Task: estimate the B3LYP-D4/C-PCM result for the second intermediate in the aqueous cleavage of the Si-O bond of Si(OH)F2-OH by H2PO4⁻ (3 further explicit waters, etchant at 1 mol/L, associative path; at this point: adduct).
Answer: Si(central)–O(leaving) bond length 1.865 Å

Task: estimate the B3LYP-D4/C-PCM result for the first transition state in the aqueous cleavage of the Si-O bond of Si(OH)3-OB(OH)2 (a cluster model of borosilicate glass) by OH⁻ with N(CH3)4⁺ (3 further explicit waters, etchant at 1 mol/L, its parts already together, associative path; at this point: Si-O forms and 2 H transfers).
Answer: Si(central)–O(leaving) bond length 1.713 Å, magnitude of the imaginary vibrational frequency 387 cm⁻¹, forming Si–O bond distance 2.127 Å and forming bond–leaving group bond angle 176 degrees

Task: estimate the B3LYP-D4/C-PCM result for the third intermediate in the aqueous cleavage of the Si-N bond of SiF3-NHSiH3 (a cluster model of silicon nitride) by HF2⁻ with NH4⁺ (3 further explicit waters, etchant at 1 mol/L, its parts already together, associative path; at this point: adduct).
Answer: new-bond length d(Si–O) 1.828 Å and ∠(new ligand–central atom–leaving group) 87 degrees

Task: estimate the B3LYP-D4/C-PCM result for TS3, acid (H3O⁺) hydrolysis of the Si-O bond of Si(OSiH3)F2-OSiH3 (SiO2 cluster), aq. (6 further explicit waters, etchant at 1 mol/L, associative path; at this point: H transfer).
Answer: Si(central)–O(leaving) bond length 1.833 Å and magnitude of the imaginary vibrational frequency 424 cm⁻¹

Q: What does B3LYP-D4/C-PCM give for the third transition state in the aqueous cleavage of the Si-O bond of Si(OH)3-OSO2OH (a cluster model of SiO2 in sulfuric acid) by HO2⁻ (keeping its O-O bond) (3 further explicit waters, etchant at 1 mol/L, associative path; at this point: Si-O breaks)?
A: The Si(central)–O(leaving) bond length is 2.263 Å and the magnitude of the imaginary vibrational frequency is 143 cm⁻¹.

Q: What does B3LYP-D4/C-PCM give for the second transition state in the aqueous cleavage of the Si-O bond of SiF3-OSiH3 (a cluster model of SiO2) by OH⁻ (6 further explicit waters, etchant at 1 mol/L, associative path; at this point: Si-O forms)?
A: The Si(central)–O(leaving) bond length is 1.697 Å, the magnitude of the imaginary vibrational frequency is 89 cm⁻¹, the forming Si–O bond distance is 2.688 Å and the forming bond–leaving group bond angle is 77 degrees.

Task: estimate the B3LYP-D4/C-PCM result for the first intermediate in the aqueous cleavage of the Si-O bond of Si(OH)3-OH by HF (6 further explicit waters, etchant at 1 mol/L, associative path; at this point: adduct).
Answer: Si(central)–O(leaving) bond length 1.683 Å, new-bond length d(Si–F) 1.796 Å and ∠(new ligand–central atom–leaving group) 88 degrees

Task: estimate the B3LYP-D4/C-PCM result for the second transition state in the aqueous cleavage of the Si-O bond of Si(OH)3-OB(OH)3⁻ (a cluster model of borosilicate glass) by OH⁻ with N(CH3)4⁺ (3 further explicit waters, etchant at 1 mol/L, its parts already together, associative path; at this point: Si-O breaks and H transfer).
Answer: Si(central)–O(leaving) bond length 1.901 Å and magnitude of the imaginary vibrational frequency 610 cm⁻¹

Task: estimate the B3LYP-D4/C-PCM result for the second transition state in the aqueous cleavage of the Si-O bond of Si(OH)2-O in the ring Si(OH)2O(SiH2O)4 (a cluster model of SiO2) by HF2⁻ with NH4⁺ (3 further explicit waters, etchant at 1 mol/L, its parts already together, associative path; at this point: H transfer).
Answer: Si(central)–O(leaving) bond length 1.898 Å and magnitude of the imaginary vibrational frequency 117 cm⁻¹

Task: estimate the B3LYP-D4/C-PCM result for the first transition state in the aqueous cleavage of the Si-O bond of Si(OH)F2-OSi(OH)3 (a cluster model of SiO2) by HF with HCl (3 further explicit waters, etchant at 1 mol/L, its parts already together, associative path; at this point: Si-F forms).
Answer: Si(central)–O(leaving) bond length 1.606 Å, magnitude of the imaginary vibrational frequency 238 cm⁻¹, forming Si–F bond distance 2.273 Å and forming bond–leaving group bond angle 83 degrees

Q: What does ωB97X-D3(BJ) give for the transition state of the gas-phase ligand exchange Cu(dmap)2 + SiH(CH3)3 → CuH(dmap) + Si(CH3)3(OCH(CH2N(CH3)2)(CH3)) (doublet path; dmap: 1-dimethylamino-2-propoxide)?
A: The forming Si–O bond length is 1.90 Å and the Mayer bond order of the developing silicon–oxygen bond is 0.55.

Task: estimate the B3LYP-D4/C-PCM result for the second intermediate in the aqueous cleavage of the Si-O bond of Si(OSiH3)(OH)2-OSiH3 (a cluster model of SiO2) by H3PO4 (2 further explicit waters, etchant at 1 mol/L, associative path; at this point: adduct).
Answer: Si(central)–O(leaving) bond length 1.957 Å

Q: What does ωB97X-D3(BJ) give for Si(OCH3)4 + CH3SH → Si(OCH3)3(SCH3) + CH3OH (gas-phase protonolysis)?
A: The reacting Si-O bond length in reactant 1 is 1.63 Å, the Mayer bond order (MBO) of the reactive Si–O bond in the first reactant is 1.21, the Hirshfeld atomic charge on silicon in reactant 1 is 0.55 e, the H–S bond length (reacting bond, second reactant) is 1.34 Å and the Mayer's bond order for the reacting hydrogen-sulfur bond in the second-listed reactant is 0.98.

Q: What does B3LYP-D4/C-PCM give for the second intermediate in the aqueous cleavage of the Si-O bond of Si(OH)2F-OSi(OH)3 (a cluster model of SiO2) by H3PO4 (4 further explicit waters, etchant at 1 mol/L, associative path; at this point: adduct)?
A: The Si(central)–O(leaving) bond length is 2.055 Å.

Task: estimate the B3LYP-D4/C-PCM result for the fourth transition state in the aqueous cleavage of the Si-O bond of Si(NH2)2(OH)-OSiH3 (a cluster model of silicon oxynitride) by HF2⁻ with NH4⁺ (3 further explicit waters, etchant at 1 mol/L, its parts already together, associative path; at this point: Si-O breaks).
Answer: Si(central)–O(leaving) bond length 2.809 Å and magnitude of the imaginary vibrational frequency 82 cm⁻¹

Q: What does B3LYP-D4/C-PCM give for the intermediate in the aqueous cleavage of the Si-O bond of Si(OH)2-O in the ring Si(OH)2O(SiH2O)4 (a cluster model of SiO2) by HF2⁻ (3 further explicit waters, etchant at 1 mol/L, associative path; at this point: adduct)?
A: The Si(central)–O(leaving) bond length is 1.746 Å, the new-bond length d(Si–F) is 1.766 Å and the ∠(new ligand–central atom–leaving group) is 179 degrees.